{"compound": "trigonal Sn2BaCl6", "space_group": "P-31m, trigonal", "method": "AFQMC on cohesion (against r2SCAN+rVV10)", "change in cohesive energy on going from DFT to auxiliary-field QMC [eV/atom]": -0.02}
{"compound": "wurtzite magnesium telluride", "method": "AFQMC on cohesion (against r2SCAN)", "change in cohesive energy on going from DFT to auxiliary-field QMC [eV/atom]": 0.00}
{"compound": "trigonal Sr2SF2", "space_group": "P-3m1, trigonal", "method": "AFQMC on cohesion (against r2SCAN)", "change in cohesive energy on going from DFT to auxiliary-field QMC [eV/atom]": -0.06}
{"compound": "cubic cesium aluminate", "space_group": "Fd-3m, cubic", "method": "AFQMC on cohesion (against r2SCAN)", "change in cohesive energy on going from DFT to auxiliary-field QMC [eV/atom]": 0.04}
{"compound": "monoclinic CaKBO3", "space_group": "C2/c, monoclinic", "method": "AFQMC on cohesion (against r2SCAN)", "change in cohesive energy on going from DFT to auxiliary-field QMC [eV/atom]": -0.09}
{"compound": "tetragonal silver thiogallate", "method": "AFQMC on cohesion (against r2SCAN+rVV10)", "change in cohesive energy on going from DFT to auxiliary-field QMC [eV/atom]": -0.09}
{"compound": "cubic BiYSrBaO6", "space_group": "F-43m, cubic", "method": "AFQMC on cohesion (against r2SCAN)", "change in cohesive energy on going from DFT to auxiliary-field QMC [eV/atom]": 0.01}
{"compound": "rhombohedral BaCsF3", "space_group": "R3c, rhombohedral", "method": "AFQMC on cohesion (against r2SCAN+rVV10)", "change in cohesive energy on going from DFT to auxiliary-field QMC [eV/atom]": -0.11}
{"compound": "α-quartz BeF2", "space_group": "P3121", "method": "AFQMC on cohesion (against r2SCAN)", "change in cohesive energy on going from DFT to auxiliary-field QMC [eV/atom]": -0.10}
{"compound": "Ag2MgGeTe4", "space_group": "I-42m", "method": "AFQMC on cohesion (against r2SCAN)", "change in cohesive energy on going from DFT to auxiliary-field QMC [eV/atom]": 0.05}
{"compound": "tetragonal mercury(II) molybdate", "space_group": "I41/a, tetragonal", "method": "AFQMC on cohesion (against r2SCAN)", "change in cohesive energy on going from DFT to auxiliary-field QMC [eV/atom]": 0.03}
{"compound": "KYTe2", "space_group": "R-3m", "method": "AFQMC on cohesion (against r2SCAN+rVV10)", "change in cohesive energy on going from DFT to auxiliary-field QMC [eV/atom]": -0.07}
{"compound": "AgI", "space_group": "F-43m", "method": "AFQMC on cohesion (against r2SCAN)", "change in cohesive energy on going from DFT to auxiliary-field QMC [eV/atom]": 0.12}
{"compound": "monoclinic Rb2Te5", "space_group": "C2/m, monoclinic", "method": "AFQMC on cohesion (against r2SCAN+rVV10)", "change in cohesive energy on going from DFT to auxiliary-field QMC [eV/atom]": -0.14}
{"compound": "orthorhombic WMg2O5", "space_group": "Cmcm, orthorhombic", "method": "AFQMC on cohesion (against r2SCAN)", "change in cohesive energy on going from DFT to auxiliary-field QMC [eV/atom]": -0.07}
{"compound": "tetragonal Mg5SeS4", "space_group": "I4/mmm, tetragonal", "method": "AFQMC on cohesion (against r2SCAN)", "change in cohesive energy on going from DFT to auxiliary-field QMC [eV/atom]": 0.02}
{"compound": "tetragonal Be2BaP2", "space_group": "I4/mmm, tetragonal", "method": "AFQMC on cohesion (against r2SCAN)", "change in cohesive energy on going from DFT to auxiliary-field QMC [eV/atom]": -0.06}
{"compound": "orthorhombic InMg2SbN4", "space_group": "Pmn21, orthorhombic", "method": "AFQMC on cohesion (against r2SCAN)", "change in cohesive energy on going from DFT to auxiliary-field QMC [eV/atom]": 0.05}
{"compound": "rhombohedral InScSe2", "space_group": "R-3m, rhombohedral", "method": "AFQMC on cohesion (against r2SCAN+rVV10)", "change in cohesive energy on going from DFT to auxiliary-field QMC [eV/atom]": -0.13}
{"compound": "A-type scandia", "method": "AFQMC on cohesion (against r2SCAN)", "change in cohesive energy on going from DFT to auxiliary-field QMC [eV/atom]": -0.08}
{"compound": "InAl3N4", "space_group": "Cm", "method": "AFQMC on cohesion (against r2SCAN)", "change in cohesive energy on going from DFT to auxiliary-field QMC [eV/atom]": 0.07}
{"compound": "zinc-blende GaP", "space_group": "F-43m", "method": "AFQMC on cohesion (against r2SCAN)", "change in cohesive energy on going from DFT to auxiliary-field QMC [eV/atom]": 0.12}
{"compound": "orthorhombic ZnCaF4", "space_group": "Cmc21, orthorhombic", "method": "AFQMC on cohesion (against r2SCAN)", "change in cohesive energy on going from DFT to auxiliary-field QMC [eV/atom]": -0.09}
{"compound": "rhombohedral CdAgF3", "space_group": "R3c, rhombohedral", "method": "AFQMC on cohesion (against r2SCAN)", "change in cohesive energy on going from DFT to auxiliary-field QMC [eV/atom]": -0.04}